First-principles data

r2SCAN+rVV10 on rev-vdW-DF2 geometries run on clean aluminum (111) surface, ordered monolayer of the carboxylic acid C12H24O2 (R-COOH → RCOO* + ½ H2, R = undecyl), areal density 3.63 nm⁻², 1-molecule supercell (remark: not checked against measurements) finished: work function of the uncoated surface = 4.17 eV